Simulation summary

1. ordered Ta0.5Nb0.5N [Imm2], -3% biaxial strain in the (001) plane, other dimensions held: SCAN mean electron effective mass 0.40 electron masses
2. RbTaO3 [Pm-3m], on the lattice of KTaO3: rev-vdW-DF2 mean electron effective mass 0.39 electron masses
3. Li2HgGeS3Se [P1], P1 order with 50% unlike pairs: r²SCAN mean electron effective mass 0.22 electron masses
4. Pb4GeS2Se3 [R-3m]: optB88-vdW (remark: doubtful) mean electron effective mass 0.15 electron masses
5. Al3GaBP5 [Cm], +2% uniaxial strain along [001]: PBEsol (remark: doubtful) mean electron effective mass 0.33 electron masses
6. Cu2MnHfS4 [I-42m], +2% biaxial strain in the (010) plane: r²SCAN mean electron effective mass 1.30 electron masses
7. TiSHCl [R3m]: rVV10 mean electron effective mass 1.69 electron masses
8. ordered PbS0.5Se0.5 [R3m]: rVV10 (remark: doubtful) mean electron effective mass 0.30 electron masses
9. Cs5AuO2Te [P4/mmm]: LDA (remark: doubtful) mean electron effective mass 0.92 electron masses
10. Al5P2As2Sb [C2]: r²SCAN (remark: doubtful) mean electron effective mass 0.32 electron masses
11. Ca2ZnTe3 [Immm]: HSE06 mean electron effective mass 0.86 electron masses
12. Ca3Mg6Sb2NAs3 [P31m]: BEEF-vdW mean electron effective mass 0.17 electron masses
13. Pb3CdTe4 [R-3m]: r²SCAN mean electron effective mass 0.15 electron masses
14. BaTiO3 [Amm2]: MGGAC mean electron effective mass 0.79 electron masses [observed: BaTiO3 (phase not stated): electron mass = 10 m_e (smallest effective mass, slightly oxygen-deficient)]
15. δ-gallium monoselenide, +1.2% shear strain between [11-20] and [0001]: r²SCAN+D3(BJ) mean electron effective mass 0.14 electron masses [observed: unstrained GaSe (phase not stated): electron mass = 0.5 m_e (in the basal plane)]
16. ReSeTe [P-1]: LDA (remark: doubtful) mean electron effective mass 1.78 electron masses
17. GaAl4AsSb4 [Imm2], at 2 GPa: PBEsol mean electron effective mass 0.11 electron masses
18. NaBiPb2O6 [C2/m]: mBJ mean electron effective mass 0.49 electron masses
19. CuGaSi2O6 [R3]: PBEsol mean electron effective mass 0.36 electron masses
20. alpha-Bi2O3 [P21/c], +2% uniaxial strain along [100]: PBEsol mean electron effective mass 0.80 electron masses
21. Cd5MgSSe5 [P3m1]: PBEsol mean electron effective mass 0.08 electron masses
22. ZrOs2Sn [Fm-3m]: MS-B86bl (remark: doubtful) mean electron effective mass 0.57 electron masses
23. Mg2Cu4SiGeS6Se2 [Cm]: PBEsol mean electron effective mass 0.20 electron masses
24. C2H6Zn [P21/c], at 2 GPa: rVV10 (remark: doubtful: it relaxed to a cell whose proportions differ from the given one's by over 8%) mean electron effective mass 1.20 electron masses
25. HgGa2O2Se2 [P1]: PBEsol mean electron effective mass 0.13 electron masses
26. MgHgTe2 [Pmn21]: r²SCAN mean electron effective mass 0.11 electron masses
27. C3H6N8 [P-1]: HSE06+D3(BJ) mean electron effective mass 3.86 electron masses
28. titanium orthosilicate [Cmmm]: WC mean electron effective mass 0.82 electron masses
29. BaScGeF [P4/nmm]: SCAN mean electron effective mass 2.34 electron masses
30. Al2SeSCl2 [Pm], -1.2% uniaxial strain along [010]: LDA mean electron effective mass 0.46 electron masses
31. CaGe2S3 [I4/mmm], on the lattice of CaSn2S3: GLLB-SC mean electron effective mass 0.24 electron masses
32. BiAsSe3 [P21/m]: HSE06 mean electron effective mass 0.17 electron masses